compound & symmetry & functional & electronic density of states near the Fermi level (within about 0.4 eV) [states/eV per atom] \\
\hline
TaW4Mo & Pm & optB86b-vdW & 0.437 \\
ordered LaSn$_{0.5}$Ge$_{0.5}$ & Pm & rVV10 & 0.801 \\